Computed values

When Zr$_{2}$FeSi$_{2}$ (space group C2/m) (ε_[001] = -1.5%, uniaxial) is calculated with PBEsol, the cell volume per atom is 15.6 Å^3/atom.
We ran SevenNet-l3i5 (machine-learned potential) on LaRhPtSi$_{2}$ (space group P4/nmm) and found that its cell volume per atom is 18.0 Å^3/atom.
We ran PET-OMat-S (machine-learned potential) on Ca2Pd2Sn3Pb (space group Cm) and found that its cell volume per atom is 24.4 Å^3/atom.
When Ti$_{2}$Mn$_{3}$Au (space group P6$_{3}$/mmc) is calculated with MACE-MPA-0 (machine-learned potential), the cell volume per atom is 14.2 Å^3/atom.